Sr$_3$Ga$_2$SnGe (space group Imm2, #44) by DFT-LDA (remark: doubtful: it includes the strain energy of another functional's geometry) -> heat of formation -0.63 eV per atom